formula & system & functional & remark & log10 of the uptake rate on Ru(0001) over that on fluorinated Si3N4 (150 °C) \\
\hline
bare Ru(0001) versus amorphous Si3N4 with 4.3 F and 4.3 NH per nm² & initial uptake of tricarbonyl(trimethylenemethane)ruthenium after the inhibitor aniline (100 Pa; a layer with a one-molecule gap in each cell wherever it stays), precursor at 10 Pa & transition-state theory on rev-vdW-DF2//r²SCAN+rVV10 (no better than guessing on published processes) & this method missed its lab check on sticking probabilities; first steps on ideal surfaces, not a film's selectivity; one patch of a glass that a learned potential made; the slab has a lower form; this approach missed its lab check on selectivity; uptake on Ru(0001) may be too high; uptake on fluorinated Si3N4 may be too low & 15.9 \\